Simulation summary

BaSi (barium monosilicide) [P2₁2₁2₁] by r2SCANh -> computed energy band gap 0.51 eV
Zr5Si3C [P63/mcm], (11-22) surface by r2SCAN -> work function 3.49 eV
W₅Mo₇ [P2/m], dilute Cu dopant by r2SCAN -> solution energy of Cu relative to its pure element 1.20 eV, heat of solution of copper at its solubility limit 1.20 eV, relaxation volume of the Cu solute -3.2 Å^3, change in heat of solution ΔH_sol on going from the elemental reference to saturation 0.00 eV
In₁₄WN₁₆ [Pmn2₁] by r2SCAN -> magnetization M 0.00 Bohr magnetons per atom
CsTiTa₂S₆ [P6₃/mcm] by r2SCAN -> mass per unit volume 4.57 g/cm^3, decomposition energy (negative if stable) 62 meV atom⁻¹, cohesive energy (E_coh) 5.31 eV atom⁻¹, DOS at the Fermi level 0.53 per eV per atom
Mg₃ZnIn₈S₁₆ [Pm] by r2SCAN+rVV10 -> atomic volume 21.8 Å3/atom
Ca₄Ag₄Bi₄Ge₄(OH)₃Se₁₄Cl [P2₁/m] by r2SCAN+rVV10 -> vacuum level difference across the freestanding monolayer 0.00 eV
Hf5Pd3 [P4/mmm], (103) surface by r2SCAN (remark: perhaps lowered by a distortion) -> surface energy 1.81 J m-2